Computed values

formula  case  theory  remark  result
bare Mo(110)  reaction Mo(CO)6 → Mo(CO)5* + CO* at a full inhibitor layer of methanethiol (bound by MeSH → CH3S* + ½ H2; 7.8 per nm²), less one molecule per cell,, 1.54 nm² cell  optB88-vdW//r2SCAN+rVV10  not checked against measurements; other bonds change too; the inhibitors move aside, over an unknown barrier  reaction energy before product desorption, relative to the separated reactants -0.14 eV
SiH4* → SiH3* + H* on Si-terminated CoSi2(111) with 16.1 Si/nm² preadsorbed  supercell area of 1.12 nm²  RPBE//rev-vdW-DF2  not checked against measurements  ΔE of reaction with adsorbates at infinite separation -0.77 eV
Al(CH3O)Cl2* → Al(CH3O)Cl* + Cl* on the Al-terminated Al3Ta(110) surface  -  rev-vdW-DF2  this method puts whole depositions too far uphill  ΔE of reaction with adsorbates at infinite separation 0.58 eV
reaction Co(iPr-amd)* → Co(CH3CH(CH3)NC(CH3)NC(CH3)CH3)* + H* on Co/Si-terminated CoSi(100)  iPr-amd: N,N'-diisopropylacetamidinate  optB88-vdW//rev-vdW-DF2  this method puts whole depositions too far uphill  ΔE of reaction with adsorbates at infinite separation 0.20 eV
the reaction NH3* → NH2* + H* on Ir(111) precovered with 7.8 NH per nm²  1.03 nm² cell  rev-vdW-DF2  not checked against measurements  ΔE of reaction with adsorbates at infinite separation 0.34 eV
amorphous Si44O66 (SiOₓ, x = 1.5)  reaction Si-O + H2O → Si-OH + H-O of one molecule with one Si-O bond, one typical bond, r = 1.64 Å, θ(Si–O–Si) = 124°, nearest neighbors of attacked Si: 4 O, of leaving O: 2 Si  rev-vdW-DF2 on r2SCAN+rVV10 geometries  the same calculation in r2SCAN+rVV10 missed its lab check on reaction energies; the glass is a bond-switching model  reaction energy ΔE referenced to the isolated molecule and the bare glass, negative if favorable 0.72 eV
OH(a) → H(a) + O(a) dissociation step on the Al/Co-terminated CoAl(110) facet  -  r2SCAN+rVV10//rev-vdW-DF2  not checked against measurements; the slab's lower magnetic state isn't used  ΔE of reaction with adsorbates at infinite separation -0.60 eV
dissociation of adsorbed SiHF2 into adsorbed SiF2 and adsorbed H on the Ru/Si-terminated (110) surface of CsCl-type RuSi  -  RPBE//rev-vdW-DF2  not checked against measurements  ΔE of reaction with adsorbates at infinite separation 0.20 eV
elementary step cyclo[C(CHCH)CHCHCHCHCH]* + O* -> cyclo[C(CHC)CHCHCHCHCH]* + OH* on the Ru(0001) surface  -  r2SCAN+rVV10//rev-vdW-DF2  not checked against measurements  ΔE of reaction with adsorbates at infinite separation 0.50 eV
surface reaction CH3C(O)CHC(CH2)O(a) → CH3C(CH)O(a) + CH2CO(a) on Si-terminated MnP-structured RhSi(011) (axes b < a < c)  -  r2SCAN+rVV10//rev-vdW-DF2  not checked against measurements  ΔE of reaction with adsorbates at infinite separation 0.34 eV
amorphous TiO2 with 4.1 OH/nm²  reaction [C6H5N]H* + Ru(EtCp)2 → [C6H5N]Ru(EtCp)* + EtCpH (Ru(EtCp)2 = bis(ethylcyclopentadienyl)ruthenium) at a full inhibitor layer of aniline (bound by aniline + OH* → C6H6N* + H2O; 2.7 per nm²), surface cell area 1.46 nm²  rev-vdW-DF2//r2SCAN+rVV10  not checked against measurements; one patch of a glass that a learned potential made  reaction energy before product desorption, relative to the separated reactants 0.55 eV
porous organosilicate glass (SiCOH) with two methyl groups to three Si (modelled as Si27C18O45H54)  reaction Si-O + HCl → Si-Cl + H-O of one molecule with one Si-O bond, mean over 3 typical bonds  r2SCAN+rVV10  this method missed its lab check on reaction energies; the glass is a bond-switching model  reaction energy ΔE referenced to the isolated molecule and the bare glass, negative if favorable 0.42 eV